Calculated properties

Task: estimate the a learned potential, on slabs that it relaxed and DFT didn't result for EuGaSn (P6_3/mmc).
Answer: mean surface energy of the equilibrium shape, from slabs that a learned potential relaxed and DFT didn't 0.803 J/m², share of the equilibrium shape on its main form of face, from slabs that a learned potential relaxed and DFT didn't 73 %, flatness of the equilibrium shape, from slabs that a learned potential relaxed and DFT didn't 1.12, elongation of the equilibrium shape, from slabs that a learned potential relaxed and DFT didn't 1 and sphericity of the equilibrium shape, from slabs that a learned potential relaxed and DFT didn't 0.92

Q: What does a learned potential, on slabs that it relaxed and DFT didn't give for ScGa2 (Cmmm)?
A: The mean surface energy of the equilibrium shape, from slabs that a learned potential relaxed and DFT didn't is 1.40 J/m², the share of the equilibrium shape on its main form of face, from slabs that a learned potential relaxed and DFT didn't is 34 %, the flatness of the equilibrium shape, from slabs that a learned potential relaxed and DFT didn't is 1.14, the elongation of the equilibrium shape, from slabs that a learned potential relaxed and DFT didn't is 1.03 and the sphericity of the equilibrium shape, from slabs that a learned potential relaxed and DFT didn't is 0.96.

Q: What does a learned potential, on slabs that it relaxed and DFT didn't give for Y2AgGa3 (P3m1)?
A: The mean surface energy of the equilibrium shape, from slabs that a learned potential relaxed and DFT didn't is 1.40 J/m², the share of the equilibrium shape on its main form of face, from slabs that a learned potential relaxed and DFT didn't is 27 %, the flatness of the equilibrium shape, from slabs that a learned potential relaxed and DFT didn't is 1.137, the elongation of the equilibrium shape, from slabs that a learned potential relaxed and DFT didn't is 1 and the sphericity of the equilibrium shape, from slabs that a learned potential relaxed and DFT didn't is 0.96.

Task: estimate the a learned potential, on slabs that it relaxed and DFT didn't result for LaSnO (P4/nmm) (face: (0 0 1)).
Answer: mean surface energy of the equilibrium shape, from slabs that a learned potential relaxed and DFT didn't 0.83 J/m², share of the equilibrium shape on its main form of face, from slabs that a learned potential relaxed and DFT didn't 58 %, flatness of the equilibrium shape, from slabs that a learned potential relaxed and DFT didn't 1, elongation of the equilibrium shape, from slabs that a learned potential relaxed and DFT didn't 1.08, sphericity of the equilibrium shape, from slabs that a learned potential relaxed and DFT didn't 0.93 and share of the equilibrium shape on {001}, from slabs that a learned potential relaxed and DFT didn't 3.7 %

Task: estimate the a learned potential, on slabs that it relaxed and DFT didn't result for Sc3AsS (Pnma).
Answer: mean surface energy of the equilibrium shape, from slabs that a learned potential relaxed and DFT didn't 1.27 J/m², share of the equilibrium shape on its main form of face, from slabs that a learned potential relaxed and DFT didn't 16 %, flatness of the equilibrium shape, from slabs that a learned potential relaxed and DFT didn't 1.12, elongation of the equilibrium shape, from slabs that a learned potential relaxed and DFT didn't 1.13 and sphericity of the equilibrium shape, from slabs that a learned potential relaxed and DFT didn't 0.96

Q: What does a learned potential, on slabs that it relaxed and DFT didn't give for alpha-Sr2VO4 (I4/mmm)?
A: The mean surface energy of the equilibrium shape, from slabs that a learned potential relaxed and DFT didn't is 1.05 J/m², the share of the equilibrium shape on its main form of face, from slabs that a learned potential relaxed and DFT didn't is 36 %, the flatness of the equilibrium shape, from slabs that a learned potential relaxed and DFT didn't is 1.249, the elongation of the equilibrium shape, from slabs that a learned potential relaxed and DFT didn't is 1 and the sphericity of the equilibrium shape, from slabs that a learned potential relaxed and DFT didn't is 0.90.

Task: estimate the a learned potential, on slabs that it relaxed and DFT didn't result for ordered Hf0.5Zr1.5N (R-3m).
Answer: mean surface energy of the equilibrium shape, from slabs that a learned potential relaxed and DFT didn't 2.04 J/m², share of the equilibrium shape on its main form of face, from slabs that a learned potential relaxed and DFT didn't 71.6 %, flatness of the equilibrium shape, from slabs that a learned potential relaxed and DFT didn't 1, elongation of the equilibrium shape, from slabs that a learned potential relaxed and DFT didn't 1.01 and sphericity of the equilibrium shape, from slabs that a learned potential relaxed and DFT didn't 0.89

Task: estimate the a learned potential, on slabs that it relaxed and DFT didn't result for Ti3Pb (P63/mmc).
Answer: mean surface energy of the equilibrium shape, from slabs that a learned potential relaxed and DFT didn't 1.72 J/m², share of the equilibrium shape on its main form of face, from slabs that a learned potential relaxed and DFT didn't 32.9 %, flatness of the equilibrium shape, from slabs that a learned potential relaxed and DFT didn't 1, elongation of the equilibrium shape, from slabs that a learned potential relaxed and DFT didn't 1.11 and sphericity of the equilibrium shape, from slabs that a learned potential relaxed and DFT didn't 0.94